Compound, System, Functional, Remark, "Arrhenius activation energy Ea,des for desorption of the intact molecule, T = 250 °C [eV]", log10 of the desorption prefactor of the molecularly adsorbed species in s⁻¹ at 250 °C, Decadic logarithm of the molecular desorption rate constant in s⁻¹ at 150 °C, Decadic logarithm of the molecular desorption rate constant in s⁻¹ at 250 °C, Decadic logarithm of the molecular desorption rate constant in s⁻¹ at 350 °C
monoclinic HfO₂(001) after amination to coverages of 3.8 nm⁻² bridging NH₂ and 3.8 nm⁻² bridging OH, "tetrakis(dimethylamido)hafnium adsorbed, 1.06 nm² supercell", transition-state theory on r2SCAN+rVV10, not checked against measurements; crowded by its periodic images; the slab has a lower form, 1.40, 23.9, 7.2, 10.4, 12.5